Computed values

Calculations on the (10-10) surface of L11 PtAg in R-3m (4.1 Å film) with DFT-PBE yield a ⟨d_NN⟩ of 2.720 Å, a vertical distance between the film's topmost and bottommost nuclei of 2.604 Å and a shortest interatomic distance of 2.625 Å.
With DFT-PBE, we obtain for the (010) silicon dioxide surface in No. 33 (10.7 Å slab) a ⟨d_NN⟩ of 1.612 Å, a vertical distance between the film's topmost and bottommost nuclei of 9.748 Å and a shortest interatomic distance of 1.533 Å.
With DFT (LDA), we obtain for the (111) surface of YSn3 in Pm-3m (13.3 Å film) a ⟨d_NN⟩ of 3.113 Å, a vertical distance between the film's topmost and bottommost nuclei of 10.76 Å and a shortest interatomic distance of 3.067 Å.
With DFT (r2SCAN), we obtain for the (001) molybdenum dioxide surface in No. 227 (6.1 Å slab) a ⟨d_NN⟩ of 1.957 Å, a vertical distance between the film's topmost and bottommost nuclei of 4.325 Å and a shortest interatomic distance of 1.900 Å.
Calculations on the (11-20) layered hexagonal aluminum nitride surface (13.2 Å slab) with DFT-PBEsol yield a ⟨d_NN⟩ of 1.894 Å, a vertical distance between the film's topmost and bottommost nuclei of 11.64 Å and a shortest interatomic distance of 1.872 Å.
With DFT-PBEsol, we obtain for the (11-20) CaHgF2I2 surface in No. 166 (7.8 Å slab) a ⟨d_NN⟩ of 2.402 Å, a vertical distance between the film's topmost and bottommost nuclei of 7.636 Å and a shortest interatomic distance of 2.140 Å.
With DFT-PBEsol, we obtain for the (010) Na2LiN3O6 surface in No. 44 (5.1 Å slab) a ⟨d_NN⟩ of 1.527 Å, a vertical distance between the film's topmost and bottommost nuclei of 3.276 Å and a shortest interatomic distance of 1.260 Å.
Calculations on the (110) Ca3BN3 surface in No. 123 (5.1 Å slab) with DFT-PBE yield a ⟨d_NN⟩ of 1.878 Å, a vertical distance between the film's topmost and bottommost nuclei of 2.497 Å and a shortest interatomic distance of 1.362 Å.
Calculations on the (11-20) surface of Ga3PAs2 in P3m1 (5.9 Å film) with DFT-PBEsol yield a ⟨d_NN⟩ of 2.391 Å, a vertical distance between the film's topmost and bottommost nuclei of 4.515 Å and a shortest interatomic distance of 2.322 Å.
With PBE+D3(BJ), we obtain for a sheet of MoVS4 in No. 51 (1L nanosheet) a ⟨d_NN⟩ of 2.357 Å, a thickness between the outermost atoms of 3.069 Å, a unit-cell edge length a of 3.151 Å and a lattice parameter b of 5.472 Å.
With DFT-PBEsol, we obtain for the (110) L10 NiFe surface (3.5 Å slab) a ⟨d_NN⟩ of 2.393 Å, a vertical distance between the film's topmost and bottommost nuclei of 1.694 Å and a shortest interatomic distance of 2.370 Å.
Calculations on the (010) Ni2SiGe surface in No. 26 (11.3 Å slab) with DFT-PBEsol yield a ⟨d_NN⟩ of 2.279 Å, a vertical distance between the film's topmost and bottommost nuclei of 9.910 Å and a shortest interatomic distance of 2.209 Å.
Calculations on the (11-20) magnesium silicon nitride surface in No. 160 (7.7 Å slab) with DFT-PBEsol yield a ⟨d_NN⟩ of 1.771 Å, a vertical distance between the film's topmost and bottommost nuclei of 6.750 Å and a shortest interatomic distance of 1.629 Å.
Calculations on the (11-20) SnHfGe2 surface in No. 160 (8.7 Å slab) with DFT-PBE (remark: doubtful: the cells may differ in a second way, such as a distortion that only some of them made, so their differences needn't come from the stated change) yield a ⟨d_NN⟩ of 2.729 Å, a vertical distance between the film's topmost and bottommost nuclei of 4.635 Å and a shortest interatomic distance of 2.560 Å.
With DFT-PBE, we obtain for the (11-20) surface of CaZrBi2 in R-3m (6.5 Å film) a ⟨d_NN⟩ of 3.027 Å, a vertical distance between the film's topmost and bottommost nuclei of 4.868 Å and a shortest interatomic distance of 2.942 Å.
With r2SCAN+D3(BJ), we obtain for a sheet of InGa3Se4 in No. 8 (2L) a ⟨d_NN⟩ of 2.474 Å, a thickness between the outermost atoms of 13.21 Å and an average layer spacing d_avg of 8.180 Å.
Calculations on a sheet of SnGeSSe3 in Cm (2 layers) with PBE+D3(BJ) yield a ⟨d_NN⟩ of 2.545 Å, a thickness between the outermost atoms of 8.982 Å and an average layer spacing d_avg of 5.865 Å.
Calculations on the (100) Pt2NiTe3 surface in No. 12 (8.3 Å slab) with DFT-PBEsol yield a ⟨d_NN⟩ of 2.513 Å and a vertical distance between the film's topmost and bottommost nuclei of 6.021 Å.
Calculations on the (010) surface of Nb2S5 in Pmmn (22.6 Å film) with DFT (LDA) yield a ⟨d_NN⟩ of 2.249 Å, a vertical distance between the film's topmost and bottommost nuclei of 20.47 Å and a shortest interatomic distance of 2.143 Å.
With DFT-PBE, we obtain for the (11-20) titanium aluminide surface in No. 187 (10.1 Å slab) a ⟨d_NN⟩ of 2.751 Å, a vertical distance between the film's topmost and bottommost nuclei of 8.539 Å and a shortest interatomic distance of 2.698 Å.
Calculations on a sheet of NbSeSBr2 in P-1 (1 layer) with PBE+D3(BJ) yield a ⟨d_NN⟩ of 2.458 Å, a thickness between the outermost atoms of 4.379 Å, a unit-cell edge length a of 6.559 Å and a lattice parameter b of 11.46 Å.
With DFT-PBEsol, we obtain for the (110) fluorite-type Al2Cu surface in No. 225 (6.1 Å slab) a ⟨d_NN⟩ of 2.473 Å, a vertical distance between the film's topmost and bottommost nuclei of 4.030 Å and a shortest interatomic distance of 2.471 Å.
With DFT-PBEsol, we obtain for the (010) zirconium(IV) sulfide surface in No. 14 (9.5 Å slab) a ⟨d_NN⟩ of 2.453 Å, a vertical distance between the film's topmost and bottommost nuclei of 8.219 Å and a shortest interatomic distance of 2.339 Å.
With DFT-PBE, we obtain for the (11-20) δ′-niobium mononitride surface (9.0 Å slab) a ⟨d_NN⟩ of 2.121 Å, a vertical distance between the film's topmost and bottommost nuclei of 7.420 Å and a shortest interatomic distance of 2.025 Å.
Calculations on the (110) Pt2AgZn surface in No. 123 (4.0 Å slab) with DFT-PBE yield a ⟨d_NN⟩ of 2.686 Å, a vertical distance between the film's topmost and bottommost nuclei of 2.485 Å and a shortest interatomic distance of 2.622 Å.
With rev-vdW-DF2, we obtain for a sheet of GeBi2Te4 in No. 166 (1L nanosheet) a ⟨d_NN⟩ of 3.038 Å, a thickness between the outermost atoms of 11.07 Å and a unit-cell edge length a of 4.333 Å.
With DFT-PBEsol, we obtain for the (001) IrCoGeSi surface in No. 4 (14.1 Å slab) a ⟨d_NN⟩ of 2.347 Å, a vertical distance between the film's topmost and bottommost nuclei of 13.57 Å and a shortest interatomic distance of 2.231 Å.
Calculations on the (010) GaAlAs2 surface in No. 8 (10.0 Å slab) with DFT-PBEsol yield a ⟨d_NN⟩ of 2.441 Å, a vertical distance between the film's topmost and bottommost nuclei of 8.443 Å and a shortest interatomic distance of 2.408 Å.
Calculations on a sheet of HfSeTe in P2/m (2 layers) with PBE+D3(BJ) yield a ⟨d_NN⟩ of 2.736 Å, a thickness between the outermost atoms of 10.17 Å and an average layer spacing d_avg of 6.444 Å.
With DFT-PBE, we obtain for the (100) CoNiGeSi surface in No. 4 (9.1 Å slab) a ⟨d_NN⟩ of 2.338 Å, a vertical distance between the film's topmost and bottommost nuclei of 7.904 Å and a shortest interatomic distance of 2.289 Å.
With DFT-PBE, we obtain for the (010) W4Mo surface in No. 69 (9.0 Å slab) a ⟨d_NN⟩ of 2.689 Å, a vertical distance between the film's topmost and bottommost nuclei of 6.614 Å and a shortest interatomic distance of 2.681 Å.
With DFT-PBE, we obtain for the (110) surface of Mo2Cr in I4/mmm (4.3 Å film) (remark: doubtful) a ⟨d_NN⟩ of 2.417 Å, a vertical distance between the film's topmost and bottommost nuclei of 2.013 Å and a shortest interatomic distance of 2.417 Å.